ZrAgGe2 [P4/nmm]; r2SCAN; E_form -0.4 eV per atom
NbCu2 [Immm]; r2SCAN; E_form 0.1 eV per atom
LaInCaTe3 [Cmcm]; BEEF-vdW (remark: doubtful: it includes the strain energy of another functional's geometry); E_form -1.1 eV per atom
NaCaTlSn [F-43m]; PBEsol; E_form -0.4 eV per atom
YIn4 [P2_1/m]; PET-OMat-S (machine-learned potential); E_form -0.3 eV per atom
BaTl2Se2O8 [R-3m]; r2SCAN; E_form -1.4 eV per atom
Sr2FeO3H [Immm]; r2SCAN; E_form -2.1 eV per atom
Fe2Pb [P-3m1]; r2SCAN; E_form 0.5 eV per atom
Zr2MoGe2 [P4/mbm]; PBEsol; E_form -0.8 eV per atom
ZnSe [R-3m]; HSE06+D3(BJ) (remark: doubtful: it includes the strain energy of another functional's geometry); E_form -0.7 eV per atom; vs measured: ZnSe (zincblende, F-43m): formation enthalpy = -163.2 kJ/mol, or -0.8457 eV/atom (300 K)
Ti3NbN [Pm-3m]; MS0; E_form -0.8 eV per atom
FePdSe4 [P-1]; HSE06 (remark: doubtful: it includes the strain energy of another functional's geometry); E_form -0.2 eV per atom
SrPtPb [P6_3/mmc]; MACE-MPA-0 (machine-learned potential); E_form -0.6 eV per atom
C6H12Te2 [P-1]; rVV10; E_form 0.0 eV per atom
Ir3Sn4 [R-3m]; MACE-MPA-0 (machine-learned potential); E_form -0.2 eV per atom
RuCo3Ni3 [R3m]; PET-OMat-S (machine-learned potential); E_form 0.1 eV per atom